DFT results

Formula & Space group & Theory & Remark & Net magnetic moment [μB/atom] & measured \\
\hline
monoclinic Al4 Cd1 P4 Se1 & Cm & r²SCAN+rVV10 & - & 0.00 & - \\
orthorhombic Ca1 Cu4 Pt1 & Cmmm & r²SCAN & - & 0.00 & - \\
tetragonal Hf3 Sb1 & I-4 & PBEsol & - & 0.00 & - \\
tetragonal Fe1 Pd6 Ta1 & P4/mmm & r²SCAN & - & 0.50 & - \\
monoclinic Li3 O6 Sb1 Zn2 & C2/m & HSE06 & - & 0.00 & - \\
Sn11MoO24 & Pmmm & r²SCAN & - & 0.00 & - \\
monoclinic S1 Te1 Zr1 & P2$_1$/m & r²SCAN+rVV10 & - & 0.00 & - \\
monoclinic Ge3 S1 Se2 & C2/m & HSE06+D3 & - & 0.00 & - \\
MgScAlO4 & P2/m & r²SCAN & - & 0.00 & - \\
orthorhombic O8 P2 Rb2 Ti1 & Pnma & r²SCAN & - & 0.00 & - \\
orthorhombic LaFeO3 & Pnma & r²SCAN+U & - & 0.00 & saturation moment per atom = 0.0088 μB (orthorhombic perovskite, single crystal, in a saturating field, weak ferromagnetic moment of canted antiferromagnet) \\
monoclinic Al1 Na1 Te3 & P2$_1$/c & r²SCAN+rVV10 & - & 0.00 & - \\
monoclinic Bi2 Cs2 Sn1 & C2/m & r²SCAN+rVV10 & - & 0.00 & - \\
Ag2Zn2TeO6 & C2/m & r²SCAN & - & 0.00 & - \\
monoclinic In1 Nb16 O80 V15 & Cm & r²SCAN & the magnetic order is undecided & 0.02 & - \\
monoclinic Hg1 Se4 Tb6 & C2/m & r²SCAN+rVV10 & 4f moments left out & 0.00 & - \\